Calculated properties

zinc-blende CdS, Re-on-Cd substitution (ReCd), site fraction 1/16
functional: PBEsol
substitutional energy: 4.11 eV

ZrNi2Si2 in I4/mmm, Re substituting for Ni, 1 in 10
functional: PET-OMat-S (machine-learned potential)
substitutional energy: 1.43 eV

BiIn in #186, Sn-on-Bi substitution (SnBi), site fraction 1/18
functional: HSE06
substitutional energy: 0.45 eV

FeMnBr4 in #166, Se-on-Br substitution (SeBr) (next to 3 Mn), site fraction 1/16
functional: r²SCAN
remark: doubtful: it includes the strain energy of another functional's geometry
substitutional energy: 1.39 eV

In2AuNi2 in #127, Pb-on-In substitution (PbIn), site fraction 1/12
functional: PET-MAD-S 1.6 (machine-learned potential)
substitutional energy: 0.80 eV

chalcopyrite MgGeAs2, Be-on-Mg substitution (BeMg), site fraction 1/10
functional: LDA
remark: doubtful: it includes the strain energy of another functional's geometry
substitutional energy: 0.79 eV

TiSn2S2Se4 in Cm, Bi substituting for Se (site 1 of 4), 1 in 12
functional: rVV10
substitutional energy: 0.15 eV

Pt2Cu in P3m1, Pd substituting for Pt (site 1 of 4), 1 in 24
functional: PBEsol
substitutional energy: 0.00 eV

ordered Ta0.75Nb1.25C in #156, W-on-Ta substitution (WTa) (site 1 of 3), site fraction 1/12
functional: r²SCAN
substitutional energy: 0.98 eV

ScHf5C6 in C2/m, Zr substituting for Hf (site 1 of 3), 1 in 20
functional: PET-MAD-S 1.6 (machine-learned potential)
substitutional energy: 0.15 eV

1T-PtSe2, Ag-on-Pt substitution (AgPt), site fraction 1/9
functional: HSE06+D3(BJ)
remark: doubtful: it includes the strain energy of another functional's geometry
substitutional energy: 1.82 eV

Al2RuSc3 in #123, Ni-on-Ru substitution (NiRu), site fraction 1/4
functional: PBEsol
remark: doubtful
substitutional energy: 0.44 eV

ordered Ge0.125Si0.875 in #1, Sb-on-Si substitution (SbSi) (site 6 of 14), site fraction 1/28
functional: vdW-DF3-opt1
remark: doubtful: it includes the strain energy of another functional's geometry
substitutional energy: 0.94 eV

HfSi2 in C2/c, Zn substituting for Hf, 1 in 10
functional: r²SCAN+SOC
remark: doubtful: it includes the strain energy of another functional's geometry
substitutional energy: 3.95 eV

ordered BeS0.5Se0.5 in #122, Br-on-S substitution (BrS), site fraction 1/8
functional: SOGGA11
substitutional energy: 2.75 eV

double perovskite NbAlSr2O6, Zr-on-Nb substitution (ZrNb), site fraction 1/4
functional: r²SCAN
remark: doubtful
substitutional energy: 0.89 eV